Simulation summary

Task: estimate the GGA-PBE result for InAl₂ScN₄ in Cm.
Answer: calculated band gap 2.2 eV

Task: estimate the SCAN result for V3BiSb in R-3m.
Answer: calculated band gap 0.0 eV

Task: estimate the PW91 result for the (11-20) surface of BeZnO2 in P3m1 (8.9 Å film).
Answer: calculated band gap 2.6 eV

Task: estimate the r²SCAN result for Al₂In₃As₂Sb₃ in Imm2.
Answer: calculated band gap 0.4 eV

Q: What does HSE06@PBE give for W₂S₃Se in Pm?
A: The calculated band gap is 1.4 eV.

Task: estimate the PW91 result for Sc₂YN₃ in P-3m1.
Answer: calculated band gap 0.0 eV

Task: estimate the GGA-PBEsol result for the NiFe₃Si₂(010) surface in Amm2 (d_slab = 7.8 Å).
Answer: calculated band gap 0.0 eV

Q: What does PBE0 give for GaAlIn₂P₄ in Cm?
A: The calculated band gap is 2.6 eV.
As measured, Al0.25Ga0.25In0.5P (alloy, F-43m) has a band gap of 2.25 eV (disordered alloy, at direct-indirect crossover composition).

Q: What does HSE06@PBE give for the Ge₃Si(10-10) surface in P6₃mc (H-terminated 10.4 Å slab)?
A: The calculated band gap is 1.4 eV.

Q: What does HSE06@PBE give for lutetium orthotantalate in P2/c?
A: The calculated band gap is 6.3 eV.

Task: estimate the r²SCAN result for the (100) surface of MoSi2-type Hf2Cu in I4/mmm (6.3 Å film).
Answer: calculated band gap 0.0 eV

Task: estimate the LDA result for FeTi in Pm-3m.
Answer: calculated band gap 0.0 eV
Experiment gives FeTi (Pm-3m) a band gap of 0 eV (CsCl type, a metal, no gap).

Task: estimate the HSE06@PBE result for the beta-trisilicon tetranitride(0001) surface (d_slab = 4.4 Å).
Answer: calculated band gap 2.6 eV
As measured, bulk Si3N4 (amorphous) has a band gap of 5.0 eV (stoichiometric).

Task: estimate the GGA-PBE result for a (11-20) film of AlGaAs₂ (t_film ≈ 10 Å, surface ∥ parent {110}_cubic).
Answer: calculated band gap 0.8 eV

Task: estimate the HSE06@PBE result for the (100) surface of CdZn2S3 in I-4m2 (7.9 Å film).
Answer: calculated band gap 3.0 eV

Task: estimate the HSEsol result for wurtzite indium(III) nitride in P6₃mc.
Answer: calculated band gap 0.5 eV
When InN (P63mc) is measured, the band gap is 0.7 eV (300 K, direct).